Y6Bi5Se (C2/m) by r2SCAN+rVV10 → interband ε2 at 0.5 eV 1.3, interband ε2 at 0.75 eV 0.80, interband ε2 at 1 eV 3.3, interband ε2 at 1.25 eV 7.5, interband ε2 at 1.5 eV 8.7, interband ε2 at 2 eV 12
Ca4IrGa3 (Pmm2) by r²SCAN → interband ε2 at 0.5 eV 32, interband ε2 at 0.75 eV 35, interband ε2 at 1 eV 34, interband ε2 at 1.25 eV 21, interband ε2 at 1.5 eV 16, interband ε2 at 2 eV 14
Sr3MgIn2 (Cmmm) by r²SCAN → interband ε2 at 0.5 eV 32, interband ε2 at 0.75 eV 12, interband ε2 at 1 eV 12, interband ε2 at 1.25 eV 15, interband ε2 at 1.5 eV 15, interband ε2 at 2 eV 14
NiCuAu (Cmcm) by r²SCAN → interband ε2 at 3 eV 9.8, interband ε2 at 5 eV 5.1
SrPt2Au3 (P6/mmm) by r²SCAN → interband ε2 at 3 eV 9.7, interband ε2 at 5 eV 4.4
LuPdZn (P-62m) by r²SCAN → interband ε2 at 3 eV 9.2, interband ε2 at 5 eV 5.2
Zr6Co2Ru (Immm) by r²SCAN → interband ε2 at 3 eV 18, interband ε2 at 5 eV 9.7
AcS (Fm-3m) by r2SCAN+rVV10 → interband ε2 at 3 eV 0.54, interband ε2 at 5 eV 2.6
UCuAsN (P4/nmm) by r²SCAN → interband ε2 at 0.5 eV 35, interband ε2 at 0.75 eV 21, interband ε2 at 1 eV 18, interband ε2 at 1.25 eV 18, interband ε2 at 1.5 eV 22, interband ε2 at 2 eV 24
Ba3Ag2Ga9 (Immm) by r²SCAN → interband ε2 at 0.5 eV 62, interband ε2 at 0.75 eV 42, interband ε2 at 1 eV 36, interband ε2 at 1.25 eV 34, interband ε2 at 1.5 eV 28, interband ε2 at 2 eV 26
Ca2Al5 (C2/m) by r²SCAN → interband ε2 at 0.5 eV 48, interband ε2 at 0.75 eV 46, interband ε2 at 1 eV 31, interband ε2 at 1.25 eV 30, interband ε2 at 1.5 eV 26, interband ε2 at 2 eV 29
CeGdAs (I4/mmm) by r²SCAN → interband ε2 at 0.5 eV 46, interband ε2 at 0.75 eV 33, interband ε2 at 1 eV 32, interband ε2 at 1.25 eV 24, interband ε2 at 1.5 eV 17, interband ε2 at 2 eV 14
Ti3Ru4Si (R-3m) by r²SCAN → interband ε2 at 3 eV 33, interband ε2 at 5 eV 16
TaNiTe5 (Cmcm) by r2SCAN+rVV10 → interband ε2 at 3 eV 12, interband ε2 at 5 eV 8.4
LaPdP (P-6m2) by r²SCAN → interband ε2 at 0.5 eV 3.3, interband ε2 at 0.75 eV 2.8, interband ε2 at 1 eV 3.4, interband ε2 at 1.25 eV 5.3, interband ε2 at 1.5 eV 9.8, interband ε2 at 2 eV 24
Ca2HfZrP4 (P2/m) by r²SCAN → interband ε2 at 3 eV 5.7, interband ε2 at 5 eV 10